PBEsol predicts that Zr₄IrGa (I422) has a volume per atom of 19.4 Å3/atom.
PBEsol predicts that BaZrAs₂O₈ (C2/m) (remark: without LO-TO splitting) has a highest-frequency Γ mode without LO–TO splitting of 924 cm^-1.
HLE17 gives Sc₃SnO (Pm3̄m) (with the lattice vectors of La₃SnO) an electronic DOS in a window of about ±0.2 eV centered on the Fermi energy of 1.982 states/eV per atom.
LDA predicts that TiZrSSe₃ (P3m1) has an electronic DOS in a window of about ±0.2 eV centered on the Fermi energy of 0.449 states/eV per atom.
r²SCAN+rVV10 gives Rb₂MoH₄Br₂ (I4/mmm) an electronic DOS in a window of about ±0.2 eV centered on the Fermi energy of 0.598 states/eV per atom, a spin polarisation in the vicinity of the Fermi level of 99.74 % and a maximum spin magnetic moment on a single atom of 1.112 μ_B.
r²SCAN gives Zn₂Cd₂STe₃ (C2) a volume per atom of 29.1 Å3/atom.
PBEsol gives Fe₄Al₃ (I4/mmm) (uniaxial strain ∥ [001]: +4.5%) a volume per atom of 12.2 Å3/atom.
HISS+SOC predicts that Cu₂ZnGeS₃Te (Cm) has a volume per atom of 20.5 Å3/atom.